Within TASK, H interstitial defect in the vicinity of the monoclinic ZrO$_2$(001)/a-SiO$_2$ interface (6.8 Å into the amorphous SiO2 from interface 2, bonded to 1 O at charge +1, bonded to 1 Si at charge -1) (remark: one site in one model; its depth differs with its charge; the same calculation in HSE06 missed its lab check) is found to have a (+1/-1) charge transition level above the VBM of monoclinic ZrO$_2$ of 3.89 eV.